Simulation summary

When a FeB-type TiSi(210) slab (Pnma) is calculated with RPBE, the non-dissociative CO adsorption energy with the RPBE functional is -0.95 eV.
When a CrB-type NbB(010) slab (Cmcm) is calculated with RPBE, the non-dissociative CO adsorption energy with the RPBE functional is -2.92 eV.
We ran RPBE on a Hf4InN3(0001) slab (P63/mmc) and found that its non-dissociative CO adsorption energy with the RPBE functional is -2.22 eV.
When the (110) surface of Fe7Pt (Im-3m) is calculated with RPBE, the non-dissociative CO adsorption energy with the RPBE functional is -1.53 eV.
When an inverse perovskite PbSr3O(211) slab is calculated with RPBE, the non-dissociative CO adsorption energy with the RPBE functional is -0.52 eV.